Calculations on carbon at the Σ5 (210)[001] symmetric tilt grain boundary in fcc rhodium (A = 0.81 nm² per solute) with RPBE (remark: the same calculation in r2SCAN missed its lab check) yield a segregation energy from an interstitial site in bulk Rh (negative if bound) (most stable site) of -0.89 eV.
Calculations on N at the Rh(111)/N-terminated TiN(111) coincidence interface (one solute per 1.00 nm² of interface, lattice-matched at 16:13 surface cells with a 13.9° twist, mismatch strain of -0.4% and -0.4% taken up by TiN) with r²SCAN (remark: not checked against measurements; an idealized interface, with no sites tried inside the TiN) yield a segregation energy from an interstitial site in bulk Rh (negative if bound) (most stable site) of -0.44 eV.
With PBEsol, we obtain for B at the Rh(111)‖3C-SiC(111) coincidence interface, SiC being Si-terminated (one solute per 0.75 nm² of interface, lattice-matched at 4:3 surface cells with a 30° twist, mismatch strain of 0.7% and 0.7% taken up by SiC) (remark: not checked against measurements; an idealized interface, with no sites tried inside the SiC) a segregation energy from an interstitial site in bulk Rh (negative if bound) (most stable site) of -0.27 eV.
With r²SCAN, we obtain for N at the coincidence interface of Rh(111) with N-terminated wurtzite AlN(000-1) (substituting on the most open Rh site, one solute atom per 0.75 nm², matched at 4:3 surface cells, rotated by 30°, AlN strained by -0.1% and -0.1%) (remark: not checked against measurements; an idealized interface, with no sites tried inside the AlN; the solute relaxes over 1 Å off that site) a segregation energy from an interstitial site in bulk Rh (negative if bound) of -0.63 eV.
With PBEsol, we obtain for nitrogen at the coincidence-lattice interface of rhodium (111) with the oxygen-terminated (0001) face of α-quartz SiO₂ (one solute per 0.81 nm² of interface, lattice-matched at 13:4 surface cells with a 13.9° twist, mismatch strain of -1.5% and -1.5% taken up by SiO₂) (remark: not checked against measurements; an idealized interface, with no sites tried inside the SiO2) a segregation energy from an interstitial site in bulk Rh (negative if bound) (most stable site) of -0.95 eV.
Calculations on N at the coincidence interface of Rh(111) with N-terminated WC-type TaN(0001) (one solute per 1.00 nm² of interface, lattice-matched at 16:13 surface cells with a 13.9° twist, mismatch strain of 1.5% and 1.5% taken up by TaN) with r²SCAN (remark: not checked against measurements; an idealized interface, with no sites tried inside the TaN) yield a segregation energy from an interstitial site in bulk Rh (negative if bound) (most stable site) of -0.29 eV.
Calculations on N segregant at the coincidence interface between Rh(111) and β-Si₃N₄(0001) (one solute per 1.56 nm² of interface, lattice-matched at 25:3 surface cells with a 30° twist, mismatch strain of 2% and 2% taken up by Si₃N₄) with r²SCAN (remark: not checked against measurements; an idealized interface, with no sites tried inside the Si3N4) yield a segregation energy from an interstitial site in bulk Rh (negative if bound) (most stable site) of -1.44 eV.
Calculations on C at the coincidence interface of Rh(111) with two sheets of graphene (one solute atom per 0.81 nm², matched at 13:16 surface cells, rotated by 13.9°, graphene strained by -1.6% and -1.6%) with RPBE+D4 (remark: not checked against measurements; an idealized interface, with no sites tried inside the graphene) yield a segregation energy from an interstitial site in bulk Rh (negative if bound) (most stable site) of -0.41 eV.